| Formula | Space group | Theory | Calculated smallest direct gap [eV] |
|---|---|---|---|
| ordered Cd$_{0.6}$Hg$_{0.4}$S$_{0.2}$Te$_{0.8}$ | R3m, no. 160 | r2SCAN50+SOC | 2.373 |